Task: estimate the DFT-LDA result for N1 Sc1 Zn1 Zr2 (P4/mmm).
Answer: density of states within about 0.4 eV of the Fermi level 0.486 states/eV per atom

Task: estimate the GGA-PBEsol result for a substitutional phosphorus impurity at the boron site (P_B) (6-fold site) in oP10-FeB4 (with 12.5% phosphorus).
Answer: density of states within about 0.4 eV of the Fermi level 0.383 states/eV per atom, spin polarisation near the Fermi level 1.03 %, net spin moment of the cell 0.449 μB and largest spin moment on one atom 0.553 μB